Calculated properties

* α-cristobalite SiO2(101) with 4.9 single silanols per nm², reaction O-In(acac)2* + H2O → O-In(OH)(acac)* + Hacac (co-reactant's ligand exchange; following O-H* + In(acac)3 → O-In(acac)2* + Hacac; the grafted In is bonded to one O and one OH of the surface), 1.63 nm² cell: transition-state theory on RPBE//r2SCAN+rVV10 (remark: r2SCAN+rVV10 missed its lab check on barriers; a higher saddle may lie on the way; a lower path may exist; the products lie above the transition state) log10 reaction rate (s⁻¹ per free site, from the gas, 1 Torr, 100 °C) -1.7, log10 reaction rate (s⁻¹ per free site, from the gas, 1 Torr, 200 °C) -1.1, log10 reaction rate (s⁻¹ per free site, from the gas, 1 Torr, 300 °C) -0.7, log10 reaction rate (s⁻¹ per free site, from the gas, 1 Torr, 400 °C) -0.4, log10 of the rate constant (s⁻¹) for reaction from the adsorbed state at 100 °C 6.3, log10 of the rate constant (s⁻¹) for reaction from the adsorbed state at 200 °C 7.7
* H-covered Ge(111) with one adatom bound to each topmost Ge, etch step (*Ge)SiF3 + H2O(g) → *GeH + SiF3(OH)(g) (H2O breaking the last Si-Ge back bond), in-plane cell area of 1.25 nm²: transition-state theory on RPBE//r2SCAN+rVV10 (remark: r2SCAN+rVV10 missed its lab check on barriers) log10 reaction rate (s⁻¹ per free site, from gas, 1 Torr, 25 °C) -21.9, log10 reaction rate (s⁻¹ per free site, from gas, 1 Torr, 250 °C) -11.5, log10 reaction rate (s⁻¹ per free site, from gas, 1 Torr, 600 °C) -5.8
* hydrogen-passivated Si0.5Ge0.5(100)-2×1 surface with a single H bonded to every dimer atom, etch step (*GeH)(*Si)2Si(OH) + H2O(g) → (*GeH)(*Si)Si(OH)2 + *SiH (H2O breaking the Si-Si back bond), Si site with initial bond lengths Si–O 1.66 Å, Si–Si 2.35 and 2.36 Å, Si–Ge 2.47 Å, cleavage of the 2.36 Å bond, 1.22 nm² surface cell: transition-state theory on HSE06-D3(BJ)//r2SCAN+rVV10 with a ωB97M-V cluster correction (remark: r2SCAN+rVV10 missed its lab check on barriers; one random arrangement of the alloy) log10 reaction rate (s⁻¹ per free site, from gas, 1 Torr, 25 °C) -17.6, log10 reaction rate (s⁻¹ per free site, from gas, 1 Torr, 250 °C) -9.3, log10 reaction rate (s⁻¹ per free site, from gas, 1 Torr, 600 °C) -4.7, log10 of the rate constant in s⁻¹ for reaction from the adsorbed state at 25 °C -14.7, log10 of the rate constant in s⁻¹ for reaction from the adsorbed state at 250 °C -3.6, log10 of the rate constant in s⁻¹ for reaction from the adsorbed state at 600 °C 2.2
* H-covered Si(111) with one adatom bound to each topmost Si, etch step (*Si)GeH2(OH) + H(g) → *Si• + GeH3(OH)(g) (H• breaking the last Ge-Si back bond, from the Ge side), in-plane cell area of 1.15 nm²: transition-state theory on RPBE//r2SCAN+rVV10 (remark: r2SCAN+rVV10 missed its lab check on barriers; a lower path may exist; for an etchant aimed at that atom, though a free one may go elsewhere; semilocal DFT tends to lower or remove radicals' barriers) log10 reaction rate (s⁻¹ per free site, from gas, 1 Torr, 25 °C) 2.7, log10 reaction rate (s⁻¹ per free site, from gas, 1 Torr, 250 °C) 3.8, log10 reaction rate (s⁻¹ per free site, from gas, 1 Torr, 600 °C) 4.5
* bilayer-stepped 4H-SiC(0001), otherwise H-saturated, reaction H(g) + NH2* → NH* + H2(g) (abstraction by a radical) at a surface C atom at a step's edge, with an H-terminated C neighbour, 2.62 nm² supercell: transition-state theory on ωB97M-V//r2SCAN+rVV10 with a CCSD(T) cluster correction (remark: r2SCAN+rVV10 missed its lab check on barriers) base-10 logarithm of the per-site rate (s⁻¹, per free site) of barrier crossing from the gas at 1 Torr and 1100 °C 4.2, base-10 logarithm of the per-site rate (s⁻¹, per free site) of barrier crossing from the gas at 1 Torr and 1350 °C 4.4, base-10 logarithm of the per-site rate (s⁻¹, per free site) of barrier crossing from the gas at 1 Torr and 1600 °C 4.5